According to DFT (r2SCAN), H_O in a-InGaZnO₄ (cooling rate 270 K/ps) (charge +1, with H bonded to Ga at 1.67 Å, Zn at 1.79 Å, and 2.52 Å from the nearest O) (remark: a learned potential made the glass; this method's wavenumbers just missed their lab check) has a highest harmonic wavenumber of H of 1607 cm-1 and a Bader charge of H of -0.46 e.

According to DFT (r2SCAN), hydrogen interstitial defect in amorphous In-Ga-Zn oxide of metal composition In:Ga:Zn = 2:1:1 (charge -1, with H bonded to In at 1.83 Å, In at 1.91 Å, and 2.45 Å from the nearest O) (remark: a learned potential made the glass; this method's wavenumbers just missed their lab check) has a highest harmonic wavenumber of H of 1602 cm-1 and a Bader charge of H of -0.43 e.

At the DFT (r2SCAN) level, one H substituting for O in amorphous In-Ga-Zn oxide (In:Ga:Zn = 5:1:6) (charge +1, with H bonded to Ga at 1.62 Å, In at 2.26 Å, and 2.62 Å from the nearest O) (remark: a learned potential made the glass; this method's wavenumbers just missed their lab check) shows a highest harmonic wavenumber of H of 1667 cm-1 and a Bader charge of H of -0.47 e.

According to DFT (r2SCAN), H interstitial in an amorphous In-Zn mixed oxide (In:Zn = 2:1 by moles of metal) (charge -1, with H bonded to Zn at 1.73 Å, In at 2.11 Å, In at 2.24 Å, and 2.51 Å from the nearest O) (remark: a learned potential made the glass; this method's wavenumbers just missed their lab check) has a highest harmonic wavenumber of H of 1241 cm-1 and a Bader charge of H of -0.49 e.

At the DFT (r2SCAN) level, the V_O+H complex in a-InGaO with In:Ga = 3:1 (charge +1, with H bonded to Ga at 1.57 Å, and 2.71 Å from the nearest O) (remark: a learned potential made the glass; this method's wavenumbers just missed their lab check) shows a highest harmonic wavenumber of H of 1844 cm-1 and a Bader charge of H of -0.42 e.

According to DFT (r2SCAN), H interstitial in an amorphous In-W mixed oxide (In:W = 14:1 by moles of metal) (charge -1, with H bonded to In at 1.89 Å, In at 2.17 Å, and 2.46 Å from the nearest O) (remark: a learned potential made the glass; this method's wavenumbers just missed their lab check) has a highest harmonic wavenumber of H of 1301 cm-1 and a Bader charge of H of -0.48 e.

According to DFT (r2SCAN), one H substituting for O in amorphous In-Sn-Zn oxide (In:Sn:Zn = 3:1:2) (charge +1, with H bonded to Sn at 1.80 Å, In at 2.35 Å, and 2.65 Å from the nearest O) (remark: a learned potential made the glass; this method's wavenumbers just missed their lab check) has a highest harmonic wavenumber of H of 1530 cm-1 and a Bader charge of H of -0.41 e.

At the DFT (r2SCAN) level, an O vacancy holding one H in amorphous Ga2O3 (charge -1, with H bonded to Ga at 1.59 Å, and 2.40 Å from the nearest O) (remark: a learned potential made the glass; this method's wavenumbers just missed their lab check) shows a highest harmonic wavenumber of H of 1764 cm-1 and a Bader charge of H of -0.45 e.

According to DFT (r2SCAN), hydrogen interstitial defect in amorphous In-Ga-Zn oxide of metal composition In:Ga:Zn = 10:1:1 (charge -1, with H bonded to In at 1.79 Å, In at 1.89 Å, and 2.50 Å from the nearest O) (remark: a learned potential made the glass; this method's wavenumbers just missed their lab check) has a highest harmonic wavenumber of H of 1796 cm-1 and a Bader charge of H of -0.43 e.

At the DFT (r2SCAN) level, the V_O+H complex in a-InGaO with In:Ga = 1:2 (charge -1, with H bonded to Ga at 1.70 Å, In at 1.99 Å, and 2.50 Å from the nearest O) (remark: a learned potential made the glass; this method's wavenumbers just missed their lab check) shows a highest harmonic wavenumber of H of 1557 cm-1 and a Bader charge of H of -0.51 e.

According to DFT (r2SCAN), interstitial H in amorphous In-Ga-Zn oxide (In:Ga:Zn = 1:3:2) (charge -1, with H bonded to Ga at 1.65 Å, Zn at 2.05 Å, and 2.65 Å from the nearest O) (remark: a learned potential made the glass; this method's wavenumbers just missed their lab check) has a highest harmonic wavenumber of H of 1549 cm-1 and a Bader charge of H of -0.48 e.

At the DFT (r2SCAN) level, the V_O+H complex in a-InZnO with In:Zn = 1:3 (charge -1, with H bonded to In at 1.73 Å, Zn at 1.73 Å, and 2.23 Å from the nearest O) (remark: a learned potential made the glass; this method's wavenumbers just missed their lab check) shows a highest harmonic wavenumber of H of 1901 cm-1 and a Bader charge of H of -0.39 e.